Calculated properties

DD-RSH-CAM run on GaAlSb₂ (#115), interstitial C (Cᵢ), alloy with ordered site occupancies (remark: a lower state may be missing; spin-orbit coupling matters here, and is left out; this method missed its lab check) finished: (+1/0) defect level above the top of the valence band = 0.15 eV, (+1/0) defect level below the bottom of the conduction band = 1.01 eV
r2SCAN+rVV10 run on the 180° domain wall on (21-30) in wurtzite CuBr, an IDB* with a kink every 2½ cells, whose step moves those kinks, at -3% biaxial strain across the polar axis (remark: not checked against measurements; small changes of the gap are unreliable) finished: calculated electronic band gap (of a single domain, on the supercell's k-mesh) = 0.95 eV, calculated electronic band gap (with the walls, on the supercell's k-mesh) = 0.94 eV, ΔE_VBM relative to a single domain = -0.05 eV, conduction-band edge shift relative to a single domain = -0.06 eV
DFT-LDA run on AlGaS₂Se in a single α-In₂Se₃-type layer with bottom-up stacking S, Al, Se, Ga, S, E(AbCaB) − E(polar, fourfold metal below), AbCaB with sixfold metals and centred middle anion in the polar cell (remark: not checked against measurements) finished: energy difference ΔE with respect to the polar phase = -115.44 meV per 5-atom cell
LAK with a full core hole on r2SCAN geometries run on amorphous oxide of In and Ga in the atomic ratio 2:1, O atom (neighbours Ga at 1.82 Å (which has 4 O), In at 2.06 Å (6 O), In at 2.06 Å (6 O)), sample 7, generated by quenching, no defect introduced, smeared by 1 eV, energy axis anchored to the peak position measured for ZnO (remark: such values missed their lab check; a learned potential made the glass) finished: O K-edge absorption onset at a cross section of 0.25 Mb = 531.61 eV, centre of gravity of the oxygen K-edge X-ray absorption spectrum over 528–548 eV = 539.20 eV, energy position of peak 1 of 4 in the O K-edge X-ray absorption near-edge structure = 533.6 eV, absorption peak position E_peak at the O K edge (peak 2 of 4) = 535.8 eV, energy of the 3rd of 4 absorption maxima at the oxygen K edge = 541.0 eV, position of the 4th of 4 absorption peaks at the O K edge = 547.3 eV
r²SCAN run on amorphous oxide of Ga and Zn in the atomic ratio 2:1, O atom (bonded to 2 Ga and 1 Zn; 3.38 Å from the defect) at interstitial H (charge -1; as H on metal; nearest metals Ga at 1.5 Å, Ga at 3.3 Å, Zn at 3.3 Å, Ga at 3.3 Å and Ga at 3.4 Å) (remark: not checked against measurements; a learned potential made the glass; usually not the lowest form at this charge; includes a lasting rearrangement of the glass; without the cell's charged background, about 0.2 eV higher per unit of positive charge; with the core hole its sign may differ) finished: O 1s XPS binding energy shift (initial-state approximation) referenced to the mean of all O sites in the defect-free film = 0.32 eV, initial-state oxygen 1s core-electron binding energy minus that of the same atom without the defect = -0.02 eV
RPBE//rev-vdW-DF2 run on SiBr₂CH₃ on the Si-terminated ZrSi₂(021) surface (axes c < a < b) (remark: the same calculation in rev-vdW-DF2 missed its lab check) finished: ΔE_f [CH₄(g)/SiH₄(g)/HBr(g)/H₂(g) reference] = -1.43 eV
HSE06 on r2SCAN geometries run on amorphous indium gallium zinc oxide with an atomic ratio of In:Ga:Zn = 2:1:3, O atom (bonded to 3 In and 1 Zn at 2.12 to 2.25 Å), quenched sample no. 6, free of defects (remark: such values missed their lab check; a learned potential made the glass) finished: ¹⁷O quadrupole coupling C_Q (eQV_zz/h) = -2.53 MHz
transition-state theory on HSE06-D3(BJ)//r2SCAN+rVV10 run on α-cristobalite SiO₂(101) at a hydroxyl coverage of 4.9 nm⁻² (one OH per silanol Si), reaction O-H* + Si2Cl6 + H2O → O-Si(SiCl3)Cl2* + HCl + H2O (first ligand exchange; SiCl3 = trichlorosilyl), A_cell = 1.63 nm² (remark: r2SCAN+rVV10 missed its lab check on barriers; the products lie above the transition state) finished: log_10 k(100 °C) for barrier crossing by the adsorbed reactant (k in s⁻¹) = 3.7, log_10 k(200 °C) for barrier crossing by the adsorbed reactant (k in s⁻¹) = 5.1, log_10 k(300 °C) for barrier crossing by the adsorbed reactant (k in s⁻¹) = 6.1, log_10 k(400 °C) for barrier crossing by the adsorbed reactant (k in s⁻¹) = 6.8
PBEsol ΔSCF on r2SCAN+rVV10 geometries run on hydroxylated (111)-oriented slab of bixbyite In₂O₃ with 3.4 bridged OH groups per nm², F atom (in C2F3O2; bonded to C; one of 3 alike) of the adsorbed product of the step OH* + CF3COOH → O2CCF3* + H2O, adsorbed at a surface density of 0.56 × 10¹⁴ per cm² (remark: its lab check passed, but had no case like this; the product may have lower forms) finished: F 1s core ionization energy (relative to the vacuum level of the surface with no adsorbate, calibrated using one experimental peak) = 692.85 eV
LAK on r2SCAN+rVV10 geometries run on tellurium-doped 2H-MoS₂ (P63/mmc) at a doping level of 3.7×10²⁰ atoms/cm³ (1% S-site substitution), non-SOC calculation, bulk layered phase, ordered array of charge-neutral dopants, undoped lattice constants from r2SCAN+rVV10 (remark: the same calculation in HSE06 missed its lab check) finished: calculated bandgap shift upon doping, measured between the host-like band edges = -0.016 eV
PBE0-D3(BJ)/SMD//B3LYP-D4 run on aqueous cleavage of the Si-Si bond of Si(OH)-Si at a corner of a ten-atom cage cut from silicon and capped with H, as on a (111) face (a cluster model of silicon) by water (helped by H3PO4), 3 additional explicit H₂O, etchant at 1 mol L⁻¹, associative reaction path (remark: this method missed its lab check) finished: Gibbs energy of activation at 25 °C taken as the largest increase from the reactants or any preceding minimum = 98.6 kJ mol⁻¹, lg(k/s⁻¹) per bond from Eyring theory at 25 °C and c(etchant) = 1 mol/L = -4.5
rev-vdW-DF2 run on amorphous Si₃N₄ surface terminated with 4.3 NH₂ and 4.3 NH groups per nm², band of the rock of NH2 bonded to Si (3 modes per cell) at the reacting site before the step N-H* + Hf(NMe2)4 → N-Hf(NMe2)3* + HNMe2, 1.2 nm² per periodic cell (remark: not checked against measurements; one small patch, and a learned potential made the glass) finished: infrared intensity per cell for polarization perpendicular to the surface = 6.2 km/mol
ωB97M-V//ωB97X-D3(BJ) run on gas-phase reaction Nb(CH₃O)₅ + HI → Nb(CH₃O)₄I + CH₃OH (remark: this method missed its lab check on transition metals' reaction enthalpies) finished: enthalpy of reaction at 298 K = -27.8 kJ mol⁻¹, free enthalpy of reaction Δ_rG at 100 °C and 1 bar = -31.3 kJ mol⁻¹, free enthalpy of reaction Δ_rG at 200 °C and 1 bar = -32.3 kJ mol⁻¹, free enthalpy of reaction Δ_rG at 300 °C and 1 bar = -33.1 kJ mol⁻¹, free enthalpy of reaction Δ_rG at 400 °C and 1 bar = -33.8 kJ mol⁻¹
GGA-PBEsol run on zinc-blende ZnS (F-43m), interstitial Ru, in the lowest form on its migration path (remark: not checked against measurements) finished: V_rel (q = 0) = 10.7 Å^3
r²SCAN run on amorphous indium gallium zinc oxide with an atomic ratio of In:Ga:Zn = 1:1:2, O atom (bonded to 4 Zn at 1.93 to 2.06 Å), quenched sample no. 8, free of defects (remark: such values missed their lab check; a learned potential made the glass) finished: ¹⁷O quadrupole coupling C_Q (eQV_zz/h) = -2.64 MHz, quadrupolar asymmetry parameter η_Q = 0.82
r²SCAN run on MgZnO₂ (#26), Co at the Mg position (CoMg), alloy with ordered site occupancies finished: nearest-neighbor Co-O distance (charge state +2) = 1.83 angstrom, cobalt displacement from the lattice site in the +2 charge state = 0.02 angstrom, nearest-neighbor Co-O distance (charge state +1) = 1.88 angstrom, cobalt displacement from the lattice site in the +1 charge state = 0.00 angstrom, nearest-neighbor Co-O distance (charge state 0) = 1.98 angstrom, cobalt displacement from the lattice site in the 0 charge state = 0.01 angstrom
harmonic transition-state theory on rev-vdW-DF2 run on CH₃I* → CH₃* + I* on the Al-terminated NiAl(100) surface (remark: this method missed its lab check on barriers) finished: log10 of the forward rate constant in s⁻¹ at 200 °C = 10.0, log10 of the forward rate constant in s⁻¹ at 300 °C = 10.4, log10 of the forward rate constant in s⁻¹ at 400 °C = 10.7, log10 of the reverse rate coefficient in s⁻¹ per surface site at 300 °C, for unit coverages of the reacting species = -10.6, log10 of the reactive sticking coefficient at 300 °C = 0.0
r2SCAN+rVV10 run on HfO₂ in the tetragonal P42/nmc phase with 3.12% calcium and 3.12% tungsten substitution on the cation sublattice, cell and ions relaxed to zero stress, single Hf₃₀CaWO₆₄ SQS cell (remark: the tetragonal cell is distorted, and is tetragonal only on average) finished: average Born effective charge of Ca = 2.52 e, average Born effective charge of Hf = 5.27 e, average Born effective charge of W = 6.24 e, average Born effective charge of O = -2.61 e
rev-vdW-DF2 + harmonic transition-state theory run on B penetration into RhAl(110) (Al/Rh termination), B areal density 1.3 nm⁻², initial state: most stable surface site, final state: most stable subsurface site no deeper than 2.15 Å (remark: not checked against measurements; run without spin, though it may be magnetic) finished: base-10 logarithm of the rate constant in s⁻¹ at 200 °C = 2.9, base-10 logarithm of the rate constant in s⁻¹ at 300 °C = 4.6, base-10 logarithm of the rate constant in s⁻¹ at 400 °C = 5.8
HISS + one-dimensional multiphonon theory with HSE06 coupling run on zinc blende GaP, Nb at the Ga position (NbGa), M_tot = 1 μ_B at q = +1, M_tot = 2 μ_B at q = 0 (remark: from an extrapolated curve; other routes probably dominate; such values missed their lab check badly, and real capture can be far faster) finished: hole capture cross section by direct multiphonon emission at room temperature for the defect in charge state 0 = 3.5e-21 cm²
r²SCAN run on interstitial F in amorphous In-Ga-Zn oxide (In:Ga:Zn = 5:1:6), at a site where it rests at charge -1 as a fluoride ion, with F bonded to Zn at 1.95 Å, Zn at 1.97 Å, Fermi level at the conduction band minimum, against ½F2 (remark: a learned potential made the glass; not checked against measurements; one site in one model; includes a lasting rearrangement of the glass) finished: formation energy in charge state -1 = -3.07 eV
HSE run on IGZO (InGaZnO₄) (P2/m), Tc dopant on a Ga site, Ga and Zn ordered in rows, charge 0, spin 2, about Cs symmetry, nucleus: In with 6 O at 2.15 to 2.29 Å, 3.77 Å from the atom with the most spin (remark: the isotropic part lacks core polarization) finished: isotropic hyperfine coupling constant a_iso for ¹¹⁵In = 9.83 MHz, axial component of the ¹¹⁵In hyperfine tensor, (A∥ − a_iso)/2 = 0.72 MHz
transition-state theory on RPBE with r2SCAN+rVV10's prefactor run on isolated Ta(ads) on biaxially strained Ru(0001) (ε = −1.5%, compressive) (remark: not checked against measurements) finished: adatom hop rate per path along the easy diffusion direction at 25 °C = 7500 s⁻¹, adatom hop rate per path along the easy diffusion direction at 100 °C = 370000 s⁻¹, adatom hop rate per path along the easy diffusion direction at 250 °C = 3.2e+07 s⁻¹, adatom hop rate per path along the easy diffusion direction at 400 °C = 3.8e+08 s⁻¹
r2SCAN+rVV10 on rev-vdW-DF2 geometries run on pristine Ta-terminated θ-TaN (0001) surface, ordered monolayer of the carboxylic acid C11H5F17O2 (R-COOH → RCOO* + ½ H2, R = 1H,1H,2H,2H-perfluorodecyl), 1-molecule cell, 2.69 molecules/nm² (remark: not checked against measurements) finished: WF of the uncoated surface = 5.24 eV